Computed values

Ca5Mg2Al (Pbam) / r²SCAN / quadrupole coupling size (Al) 4.98 MHz / highest NQR line (Al) 1.49 MHz
Pr2Mn3Sb4S12 (P-1) / r²SCAN / bulk modulus 41 GPa